Simulation summary

compound, space group, case, functional, remark, result
C11b niobium disilicide, -, -, PBEsol, -, lattice constant a 3.254 Å; lattice constant c 8.199 Å
ordered Sn0.5Ge0.5Se2, "I-4, no. 82", "neutral Ge vacancy defect (Vac_Ge), (001)-oriented, in-plane biaxial strain of +0.8%, supercell size 30 atoms", PBEsol, -, mean outward shift of the defect site's first shell of neighbours -0.608 Å; largest shift of a host atom 0.894 Å
ordered W0.5Mo0.5S2, "Pmma, no. 51", "free-standing 2D crystal, 2L", PBE0@PBE, -, electron affinity 3.5 eV
Al2BAs3, P3m1, "Ge substituting for As (next to 1 B), 1 in 12", LDA, doubtful: it includes the strain energy of another functional's geometry, substitution energy 1.4 eV
SnSb2Se2Te2, "R3m, no. 160", "free-standing 2D crystal, 1-layer-thick film", LDA, -, cleavage energy 0.3 J/m²
KZn2Ga2, "P4/nmm, no. 129", -, LDA, -, volume 20 Å³ per atom
PdIrCo3, "P2/m, no. 10", -, PBEsol, doubtful, net magnetic moment 1.2 μB per atom
antifluorite diberyllium boride, -, "(111) face, 7.9 Å thick film", PBEsol, -, work function 4.2 eV